Compound  Space group  Case  Method  Remark  Surface energy [J/m2]
Zr3Pt4  No. 148  (4-3-11) face  r²SCAN  perhaps lowered by a distortion  1.71
CaCr4C4  No. 87  (100) face  r²SCAN  -  1.82
Hf2ZrO  No. 9  (001) face  r²SCAN  -  2.00
La3Ir2  R-3  (21-31) surface  GGA-PBEsol  -  0.91
Th2Ag2Zn15  No. 166  (0001) face  r²SCAN  -  1.19
MnAl5  No. 167  (0001) face  r²SCAN  -  0.95
Co2Al  P-3m1  (11-20) surface  r²SCAN  -  2.26
Zr2GaN  No. 194  (20-21) face  r²SCAN  -  1.71
La3C2  No. 166  (11-20) face  r2SCAN+D4  -  1.03
YSc2Mg2  Cmcm  (100) surface  r²SCAN  -  1.09
Gd2Os  No. 225  (110) face  r2SCAN+rVV10  -  1.37
BaAl2Te2Se2  Cccm  (001) surface  r2SCAN+rVV10  -  0.45
ZrTi2  No. 191  (11-22) face  r²SCAN  -  1.92
ScNbC2  No. 166  (10-14) face  r²SCAN  -  1.53
Mg2Ag5Ga3  P4/mmm  (111) surface  r²SCAN  -  0.67
ordered Ga0.2Al0.8Sb  No. 44  (010) face  r²SCAN  -  0.60
La2O  No. 123  (201) face  r²SCAN  -  0.86
GeTe2 (germanium ditelluride)  No. 164  (11-21) face  r2SCAN+rVV10  -  0.39
Ti3Tc2Pd  No. 164  (0001) face  r²SCAN  -  2.39
BaMg2S3  No. 12  (100) face  r2SCAN+rVV10  -  0.50
Ba2NpNbO6  No. 12  (11-2) face  r²SCAN  perhaps lowered by a distortion  1.01
Sc2GaGe  No. 38  (110) face  r²SCAN  -  1.25
In3Te2Se2  No. 12  (001) face  r2SCAN+rVV10  -  0.31
YVO3  No. 62  (201) face  r²SCAN  may be polar  1.60
CoAl5  No. 140  (001) face, ISPIN = 1  GGA-PBEsol  -  1.51
CaCu16Cd7Si8S32  No. 8  (110) face  r²SCAN  -  0.33
Hf6CoGa2  P-62m  (11-21) surface, no spin  r²SCAN  -  1.96
Zr3O  P6322  (20-21) surface  r²SCAN  -  1.96
Zr2RuGa3  No. 194  (11-20) face  r2SCAN+rVV10  -  1.96
3R-niobium disulfide  No. 160  (0001) face  r2SCAN+D4  -  0.15
Hf5NiSb3  P63/mcm  (0001) surface, no spin  r2SCAN+rVV10  -  1.73
MnNb31N32  No. 221  (100) face, ISPIN = 1  r²SCAN  -  1.08